When FeInO3 [R-3] is calculated with r2SCAN+U, the hole mass (in the ab plane) is 3.1 m_e.